DFT results

crystal & space group & case & method & remark & result \\
\hline
MgYPd$_{5}$P$_{2}$ & P4/mmm, no. 123 & - & DFT-PBEsol & - & DOS near E$_{F}$ (about ±0.4 eV) 0.275 states/eV per atom \\
dinickel germanide (Ni$_{2}$Ge) & P-62m, no. 189 & neutral Ni monovacancy (12-fold site), 27-atom cell & DFT (LDA) & - & DOS near E$_{F}$ (about ±0.4 eV) 0.474 states/eV per atom \\
BaRh$_{2}$B$_{2}$ & I4/mmm, no. 139 & neutral Ba monovacancy, 25-atom cell & BLYP & - & DOS near E$_{F}$ (about ±0.4 eV) 0.308 states/eV per atom \\
omega-titanium & - & - & DFT-PBEsol & - & DOS near E$_{F}$ (about ±0.4 eV) 1.143 states/eV per atom \\
W & Im-3m & - & DFT-HSE06 & doubtful & DOS near E$_{F}$ (about ±0.4 eV) 0.344 states/eV per atom \\
ZrCo2Zn & P4/mmm & neutral Co vacancy, 32-atom cell & DFT-PBEsol & - & DOS near E$_{F}$ (about ±0.4 eV) 0.457 states/eV per atom \\
SrY$_{3}$Zn$_{4}$ & P4/mmm, no. 123 & - & DFT-r2SCAN & - & DOS near E$_{F}$ (about ±0.4 eV) 0.703 states/eV per atom \\
Ti9TaPd17 & I4mm & - & MS-B86bl & - & DOS near E$_{F}$ (about ±0.4 eV) 0.674 states/eV per atom \\
Nb$_{5}$Mo$_{3}$ & P4/mmm, no. 123 & - & DFT-PBEsol & - & DOS near E$_{F}$ (about ±0.4 eV) 0.859 states/eV per atom \\
CoMn$_{2}$S$_{4}$ & C2/m, no. 12 & - & DFT-PBEsol & not the ground state & DOS near E$_{F}$ (about ±0.4 eV) 0.666 states/eV per atom; spin polarization near the Fermi level 2.60 %; G$_{VRH}$ 84.04 GPa; aggregate Young's modulus Y (VRH) 203.8 GPa; highest Gamma-point phonon wavenumber of the calculated cell 419.3 cm-1; highest spin moment of any atom 1.337 Bohr magnetons \\
TaWS$_{2}$Se$_{2}$ & R3m, no. 160 & neutral S monovacancy (next to 3 W), 24-atom cell & optB88-vdW & - & DOS near E$_{F}$ (about ±0.4 eV) 0.417 states/eV per atom \\
LaPdIn4Ga2 & P4/mmm & - & rev-vdW-DF2 & - & DOS near E$_{F}$ (about ±0.4 eV) 0.307 states/eV per atom \\